Calculated properties

PET-OMat-S (machine-learned potential) predicts that MnCoPd2 in Pmmm, no. 47 has an enthalpy of formation of -0.06 eV atom⁻¹.